Computed values

| Crystal | Space group | Method | Phonon mean free path at 50% cumulative lattice thermal conductivity at 300 K (BTE, r2SCAN) [nm] | Isotropic average of the lattice thermal conductivity tensor at 300 K without isotopic disorder (phonon Boltzmann equation, r2SCAN meta-GGA) [W/m·K] | Γ_4ph/Γ_total of heat-carrying phonons at 300 K (r2SCAN, BTE) [%] |
|---|---|---|---|---|---|
| ordered Mg0.875Hg0.0625Zn0.0625O | #123 | r2SCAN | 23.8 | 7.70 | 6.6 |
| SrMo5O8 | P21/c | r2SCAN | 102.4 | 8.85 | 3.6 |